DFT results

When Cl on C's site next to Si on C's site in 4H-SiC in P63mc (4H polytype, charge +3, on the C site with 4 Si at 1.89 Å) is calculated with DFT (r2SCAN) (remark: such values missed their lab check), the initial-state C 1s core-level binding energy shift relative to the pristine crystal for an atom 2.7 Å from the defect center is 1.35 eV, the initial-state C 1s core-level binding-energy shift relative to the perfect crystal (single atom 3.5 Å from the defect center, lower value of the 2 inequivalent sites at that distance) is 1.33 eV, the initial-state ΔE_B(C 1s) w.r.t. perfect crystal (one atom at r = 3.5 Å from defect center, higher-valued of 2 site types at this r) is 1.40 eV, the initial-state C 1s core-level binding energy shift relative to the pristine crystal, averaged over 2 atoms at 4.1 Å from the defect center (lower value of 2 inequivalent site types at that distance) is 0.82 eV, the initial-state C 1s core-level binding energy shift relative to the pristine crystal, averaged over 3 atoms at 4.1 Å from the defect center (higher value of 2 inequivalent site types at that distance) is 1.30 eV and the initial-state C 1s core-level binding energy shift relative to the pristine crystal for an atom 4.6 Å from the defect center is 1.24 eV.